crystal	system	method	remark	energy with respect to 0.75 SrTiO$_{3}$ + 0.25 LaAlO$_{3}$ in their perovskite phases [meV per formula unit]
perovskite-phase SrTiO$_{3}$ with La occupying 1 of the Sr sites and Al occupying 1 of the Ti sites in 4 formula units	lowest-energy configuration found, zero stress	HSE06 on r2SCAN+rVV10 geometries	not checked against measurements	43.8